{"compound": "C2H4 adsorbed on α-cristobalite SiO2(101) with 4.9 F per nm²", "system": "coverage 0.61 per nm², intact", "method": "r2SCAN+rVV10", "remark": "not checked against measurements", "binding energy to the surface (negative if bound) [eV]": -0.26}
{"compound": "InGaZnO4 (R3m) with Te on 11.1% of the In sites (1.4×10²¹ cm⁻³)", "system": "crystal with Ga and Zn in separate layers, periodic array of neutral dopants, at the undoped r2SCAN lattice, site symmetry m, no spin-orbit coupling", "method": "HSE06 on r2SCAN geometries", "remark": "not checked against measurements; another form is close in energy, and other methods may prefer it", "Fermi-surface band velocity as a fraction of the undoped band's, corrected for folding by the dopant superlattice": 0.93, "fraction of spectral weight remaining in the unfolded band at the Fermi surface (FS) [%]": 86, "Te character of the band at the Fermi surface [%]": 4.7, "pre-doping band weight on the replaced atom at E_F [%]": 2.9}
{"compound": "β-Si3N4", "space_group": "P6_3/m, #176", "system": "V_N-Al_Si complex, on the N site with 3 Si neighbours at a mean 1.73 Å, net spin 1 μB at charge +1 and 0 μB at charge 0", "method": "hybrid DFT (HSE06)", "remark": "one charge is never the lowest (negative U); such barriers missed their lab check, and real ones can be far lower", "classical hole capture barrier at charge 0 from the configuration coordinate diagram [eV]": 0.15}
{"compound": "otherwise bare InP(110)", "system": "reaction Ga(C2H5)2* → GaC2H5* + H* + C2H4(g) (β-hydride elimination; the group's β H atom goes to a surface In atom that is bonded to its site) at two bonded surface atoms (In-H and P-Ga(C2H5)2), 1.47 nm² cell", "method": "ωB97M-V//r2SCAN+rVV10", "remark": "not checked against measurements", "kinetic barrier, largest minimum-to-TS energy rise [eV]": 1.95, "activation energy of the reverse reaction starting from the adsorbed products [eV]": 0.29, "overall kinetic barrier for reaction and desorption (largest cumulative climb between any state and a later one) [eV]": 2.02}
{"compound": "C", "space_group": "Fd-3m", "system": "O on C's site next to a vacancy of C, net spin 3 μB at charge -1 and 2 μB at charge -2", "method": "DFT (r2SCAN)", "remark": "the spin is unsure; such values missed their lab check", "PL band width W(0 K) for hole capture by the -2 state [eV]": 0.30}
{"compound": "silicon on the hafnium site near the interface of a-HfO2 on a-In3GaZn2O8", "system": "1.5 Å into the amorphous HfO2 from interface 1, at a site bonded to 6 O", "method": "TASK", "remark": "one site in one model; shallow levels aren't counted", "thermodynamically stable charge state for all Fermi levels in the gap of amorphous In3GaZn2O8 [e]": 0.00}
{"compound": "amorphous oxide of In and Zn in the atomic ratio 1:5", "system": "O atom (bonded to 4 Zn; 3.90 Å from the defect) at interstitial H (charge +1; as a hydroxyl; nearest metals Zn at 2.4 Å, Zn at 2.4 Å, Zn at 2.6 Å, Zn at 2.6 Å and In at 2.7 Å)", "method": "HSE06 on r2SCAN geometries", "remark": "such values missed their lab check; a learned potential made the glass", "oxygen-17 quadrupolar coupling C_Q [MHz]": -1.08}
{"compound": "hexagonal TaN", "space_group": "P-6m2, #187", "system": "Mn dissolved, rich limits set by the pure elements or spontaneous vacancies, ignoring other compounds", "method": "DFT (r2SCAN)", "remark": "this method missed its lab check", "Ta-rich equilibrium activation enthalpy of diffusion via V_N, with its most stable site as the zero of energy [eV]": 9.58, "activation energy for N-vacancy-mediated diffusion at equilibrium under N-rich conditions, referenced to the most stable site [eV]": 17.54}
{"compound": "all-amorphous ZrO2-on-Al2O3 stack", "system": "O atom (bonded to 3 Al at 1.78 to 1.95 Å; 2.8 Å from the defect's centre; 2.8 Å into the amorphous Al2O3 from the interface) at an O vacancy (charge 0; 4.2 Å into the amorphous Al2O3 from the interface) in a stack", "method": "r2SCAN ΔSCF on HSE06 geometries", "remark": "atoms' shifts narrowly missed their lab check; one small model of the interface; includes this model's interface dipole", "O 1s core-level shift with respect to the mean binding energy in the interior of a-ZrO2 without the defect [eV]": 0.87}
{"compound": "amorphous oxide of Ga and Zn in the atomic ratio 1:2", "system": "O atom (bonded to 1 Ga and 3 Zn; 3.22 Å from the defect) at an O vacancy (charge +2; the missing O was bonded to 1 Ga and 2 Zn; nearest metals Zn at 2.3 Å, Zn at 2.6 Å, Ga at 2.9 Å, Zn at 3.1 Å and Zn at 3.1 Å)", "method": "DFT (r2SCAN)", "remark": "such values missed their lab check; a learned potential made the glass", "oxygen-17 quadrupolar coupling C_Q [MHz]": -3.38, "η (EFG)": 0.72}
{"compound": "glassy SrTiO3", "system": "reaction Ti-O + H2 → Ti-H + H-O of one molecule with one Ti-O bond, at one 1.79 Å bond picked for a low transition state, with the attacked Ti bonded to 5 O, and the leaving O to 1 Ti and 3 Sr at angles of 108°, 119° and 131° to the bond", "method": "r2SCAN on r2SCAN+rVV10 geometries", "remark": "the same calculation in r2SCAN+rVV10 missed its lab check on reaction energies; a learned potential made the glass; other bonds change too; the search is unsure in glasses with a metal; reducing the cations instead may be far more favourable; the attacked bond doesn't fully break", "energy change on reaction, starting from the free gas and the gas-free glass (negative when favoured) [eV]": 0.38}
{"compound": "crystalline silicon (Fd-3m) with 7.7×10²⁰ cm⁻³ of oxygen impurities occupying 1.56% of the lattice sites", "system": "periodic array of neutral dopants, at the undoped r2SCAN lattice, site symmetry mm2, no spin-orbit coupling", "method": "DFT (r2SCAN)", "remark": "not checked against measurements", "ΔE_VBM (doped minus undoped, host cores aligned) [eV]": -0.089, "spectral weight retained by the valence band edge [%]": 80, "VBM weight on O [%]": 1.2, "shift of the conduction band minimum on doping, referenced to the host atomic cores [eV]": 0.024, "Bloch character retained by the conduction band edge [%]": 83, "O contribution to the conduction band minimum [%]": 1.2}
{"compound": "cubic RhAl", "space_group": "Pm-3m, #221", "system": "point defect V_Rh^×", "method": "optB86b-vdW on r2SCAN geometries", "remark": "not checked against measurements", "formation energy referenced to bulk Rh [eV]": 1.85}
{"compound": "dissociation of adsorbed SiClI into adsorbed SiCl and I on Si/Ti-terminated C54 TiSi2(131) (a < b < c setting)", "method": "rev-vdW-DF2", "remark": "not checked against measurements", "reaction energy with each species adsorbed separately [eV]": -0.03}
{"compound": "Ge dangling bond bonded to two Si atoms and one Ge atom near the interface between SiO2 and fully relaxed Si0.25Ge0.75(001)", "system": "0.9 Å into the Si0.25Ge0.75 from interface 1, total charge 0, reaction: Ge-H + H′2 → Ge-H′ + HH′", "method": "DFT (r2SCAN)", "remark": "one path at one site in one model; the same calculation in HSE06 missed its lab check", "E_a,fwd [eV]": 3.00}
{"compound": "amorphous oxide with a metal composition of In:Ga:Zn = 3:2:1", "system": "Ga atom (bonded to 4 O; 3.90 Å from the defect) at an O vacancy holding two H (charge 0; as two H on metals; the missing O was bonded to 1 In, 1 Ga and 1 Zn; nearest metals Ga at 1.8 Å, Zn at 1.9 Å, In at 2.2 Å, Ga at 3.2 Å and Ga at 3.5 Å)", "method": "DFT (r2SCAN)", "remark": "not checked against measurements; a learned potential made the glass; with the core hole its sign may differ", "initial-state Ga 1s core-level shift (CLS) from the mean Ga binding energy in the defect-free film [eV]": 0.35, "Ga 1s BE shift (initial state only, same atom, defective minus pristine) [eV]": -0.04}